DFT results

largely disordered CdPt/a-HfO2 gate stack, with 4.5 O/nm² at the interface | r2SCAN meta-GGA (remark: a learned potential made the glass; this method failed its lab check) | effective work function 5.506 eV
LaRh(111) (Cmcm) grown on CuGaO2(01-12) (R-3m) | r2SCAN+rVV10 (remark: this method failed a lab check: work of separation) | work of separation 1.46 J/m²
Re(0001) on WO3(001) (monoclinic tungsten trioxide structure) | r2SCAN+rVV10 (remark: the interface didn't stay intact; this method failed a lab check: a work of adhesion's change between two substrates) | work of separation 1.78 J/m² | work of adhesion (at most twice the metal's surface energy) 1.78 J/m² | contact angle 116 degrees
CoSi2(111) (Fm-3m) grown on SrMg2Sb2(0001) (P-3m1) | r2SCAN+rVV10 (remark: this method failed a lab check: work of separation) | work of separation 1.16 J/m²
Ta(110) on BaWO4(001) (scheelite structure) | r2SCAN+rVV10 with HSE06 band edges | electron barrier 1.74 eV
InGaSb2(001) (P-4m2) [zincblende (100)] on top of AgScO2(01-12) (R-3m) | r2SCAN+rVV10 with HSE06 band edges | valence offset (film less substrate) 2.64 eV | conduction offset (film less substrate) -0.77 eV
TiAl on H-terminated diamond(001) | r2SCAN with HSE06 band edges (remark: this method failed its lab check) | electron barrier 3.86 eV | hole barrier 1.43 eV
Pm-3m BaZrO3(110) on Fd-3m Mg2GeO4(110) | r2SCAN+rVV10 | work of separation 3.28 J/m² | shortest distance across 1.77 Å | interface dipole -1.22 eV
CoSi2 on AlGaN2(000-1) | r2SCAN meta-GGA | interface energy 1.27 J/m²
crystalline CrTa/a-HfO2 gate stack, with 7 O/nm² at the interface | r2SCAN meta-GGA (remark: a learned potential made the glass; this method failed its lab check) | effective work function 4.372 eV
Pmmn TaNi3(010) on Fm-3m Li2S(111) | r2SCAN+rVV10 (remark: this method failed a lab check: work of separation) | work of separation 1.31 J/m²
interface between Ni(001) and anti-anatase-type Mo2N(001) | r2SCAN+rVV10 (remark: this method failed its lab check) | work of separation 3.93 J/m² | work of adhesion (at most twice the metal's surface energy) 3.93 J/m² | contact angle 70 degrees